Simulation summary

formula & system & method & remark & result \\
\hline
gas-phase ion-pair formation e⁻ + GeH3(SiMe3) → GeH2(SiMe3)⁺ + H⁻ + e⁻ & - & PBE0-D3(BJ)//ωB97X-D3(BJ) & not checked against measurements & thermochemical threshold at 0 K 9.64 eV \\
W_Al in Al$_3$Ta(110) (Al termination, depth 5.3 Å) & - & RPBE on rescaled rev-vdW-DF2 geometries & the same calculation in rev-vdW-DF2 missed its lab check on pure metals & substitution energy of W for Al relative to bulk W and bulk Al 1.74 eV \\
clean (110) face of SnO$_2$ in the rutile structure & surface Sn atom (bonded to 5 O, and to Cl of the adsorbate; 1.5 Å below the adsorbate-free surface's top heavy atom; one of 2 alike) beside the adsorbed product of the step HfCl4 → HfCl3* + Cl*, surface coverage 0.78 nm⁻² & r2SCAN ΔSCF on r2SCAN+rVV10 geometries & its lab check passed, but had no case like this; the product may have lower forms & Sn 3d5/2 CLS relative to the substrate component 0.52 eV; initial-state component of the Sn 3d5/2 binding energy shift with respect to the substrate line 0.49 eV; screening component of the substrate-referenced tin 3d5/2 binding-energy shift 0.03 eV \\
hydrogen-terminated germanium (100)-(2×1) with one hydrogen atom at each end of every dimer & band of the antisymmetric C-H stretch of CH3 bonded to N (2 modes per cell) at the reacting site after the step Ge-H* + SiMe3(NMe2) → Ge-NMe2* + SiHMe3, cell area 1.3 nm² & DFT-PBEsol & the product may have lower forms & mean length of the bonds involved in the stretch 1.105 Å \\
a bilayer of α-In2Se3-type In2S3 (fourfold side up) on α-In2Se3-type In2S3 (fourfold side down) in AbBcA BaCcB stacking & sites lettered from the bottom, anions in capitals & r2SCAN+rVV10 & not checked against measurements; a layer's own planes slip at some shifts, so it may keep its form only by symmetry & valence band edge vs. the vacuum level above the top surface (at 0.39 of the way along Γ→K) -5.681 eV; layer 1 character of the valence-band maximum (bottom layer = 1) 50 %; layer 2 character of the valence-band maximum (bottom layer = 1) 50 %; Γ-point CB edge position vs. top vacuum level -4.240 eV; layer 1 contribution to the CBM (layers counted from the bottom) 52 %; layer 2 contribution to the CBM (layers counted from the bottom) 48 % \\
CH$_3$CH$_2$CH on the silicon-terminated (021) surface of C49-phase TiSi$_2$ (lattice parameters a < c < b) & - & RPBE//rev-vdW-DF2 & the same calculation in rev-vdW-DF2 missed its lab check & ΔE$_f$ [CH$_4$(g)/H$_2$(g) reference] 2.76 eV \\
hexagonal gallium nitride & O$_{\mathrm{i}}$, charge -1, spin 1/2, about Cs symmetry, nucleus: Ga with 4 N at 1.94 to 2.01 Å and 1 O at 2.11 Å, 1.94 Å from the atom with the most spin, mean of 2 alike & r2SCAN on HSE06 geometries & this charge is never the stable one; the isotropic part lacks core polarization; in a test radical the isotropic part was over 25% off the all-electron value & isotropic hf interaction constant a of ⁶⁹Ga -53.3 MHz; ⁶⁹Ga anisotropic hyperfine parameter b (A∥ = a + 2b) 2.04 MHz \\
amorphous SiO2 with 4.1 OH per nm² & etch step (*O)2SiCl2 + HF(g) → (*O)SiCl2F + *OH (HF breaking the Si-O back bond; once the site has reacted with 1 HCl), at the Si that starts bonded to O at 1.60, O at 1.61, Cl at 2.02 and Cl at 2.04 Å, whose 1.61 Å bond breaks, 1.45 nm² cell & rev-vdW-DF2//r2SCAN+rVV10 & not checked against measurements; one patch of a glass that a learned potential made; one site of one small amorphous model; the surface is metastable, as it has a lower form & E$_{ads}$ of the reactant (negative if bound) -0.64 eV; product energy minus the sum of the isolated reactant energies -0.69 eV \\
gas-phase dissociation SiHMe2Cl⁺ → SiHMe2⁺ + Cl & - & ωB97M-V//ωB97X-D3(BJ) & not checked against measurements & ΔE$_{diss}$(0 K) 1.51 eV \\
a-InGaZnO$_4$ & In atom (bonded to 6 O at 2.10 to 2.43 Å) (the lower in coupling of 2 such), quenched structure 6, no defects & DFT-r2SCAN & such values missed their lab check, which had only other elements; a learned potential made the glass & indium-115 quadrupolar coupling C_Q -167 MHz; EFG asymmetry parameter η 0.79 \\
Si$_3$N$_4$ (silicon nitride) & primary knock-on silicon atom, structure: β-Si$_3$N$_4$, coordination: 4 N, cell: 182 atoms, temperature: 0 K, knock-on direction: [0.23 0.03 -0.26 1], angle from direction to a bonded neighbor: 60°, impact parameter: 1.2 Å to N 3.4 Å ahead, recoil energy: 35.7 eV, one trajectory & DFT-r2SCAN & not checked against measurements & trajectory's peak potential energy above that of the defect-free crystal 28.71 eV \\
gas-phase ion-pair formation e⁻ + InMe3(NMe3) → InMe3⁻ + NMe3⁺ + e⁻ & - & r2SCAN-D4//ωB97X-D3(BJ) & not checked against measurements & thermochemical threshold at 0 K 7.94 eV \\
transition state of the gas-phase reaction CH3C(O)OH + Si(CH3)(OSiH3)3 → CH4 + Si(OSiH3)3(OC(O)(CH3)) & singlet path; second reactant: a molecular model of a methyl; surface modeled: a low-k organosilicate & ωB97X-D3(BJ) & - & breaking H–O bond length 1.31 Å; MBO(H–O) for the breaking bond 0.39; breaking Si–C bond length 2.09 Å; MBO(Si–C) for the breaking bond 0.68; forming H–C bond length 1.34 Å; forming-bond H-C Mayer BO 0.47 \\
SiMe2(NMe2)2 adsorbed on a free monolayer of WSe2 & molecular adsorption, coverage 0.66 nm⁻² & r2SCAN+rVV10 & - & q$_{ads}$ (Bader, net) -0.01 e; vacuum level shift upon adsorption -0.18 eV \\
bare Ru(0001) surface & HfI4 adsorbed on a full inhibitor layer of acetic acid (bound by AcOH → C2H3O2* + ½ H2; 7.6 per nm²), 1.57 nm² supercell, gas pressure 10 Pa & transition-state theory on r2SCAN+rVV10 & not checked against measurements; with estimated vibrations & log10 of the equilibrium fractional coverage by the intact molecule at 250 °C, ignoring reactions -10.3 \\
free-standing fluorite (Fm-3m) CeO$_2$(100) slab with 5 cation layers & clean surface & r2SCAN+rVV10 & not checked against measurements & average bond length of 2-fold coordinated surface O 2.17 Å; ⟨q$_{Bader}$⟩ of surface O_2c -1.12 e; average bond length of 4-fold coordinated surface O 2.37 Å; ⟨q$_{Bader}$⟩ of surface O_4c -1.22 e \\